* cubic TiO2 (space group Fm-3m, #225), using the ZrO2 cell parameters: LAK hole mass (harmonic mean over directions) 0.583 m_e [experimental value: unstrained TiO2 (anatase, I41/amd): hole mass 0.8 m_e]
* monoclinic In3Ga2AlSb6 (space group Cm, #8): r²SCAN hole mass (harmonic mean over directions) 0.067 m_e
* tetragonal ScTaO4 (space group I-4m2, #119), uniaxially strained by +3% along [100]: AM05 hole mass (harmonic mean over directions) 2.300 m_e, energy relative to the unstrained cell 11.24 meV/atom, uniaxial stress, positive in tension 8.997 GPa
* chalcopyrite AgAlTe2, (001) in-plane biaxial strain of +2.25%: PBE+D3(BJ) hole mass (harmonic mean over directions) 0.292 m_e, energy relative to the unstrained cell 3.776 meV/atom, mean in-plane stress, positive in tension 0.886 GPa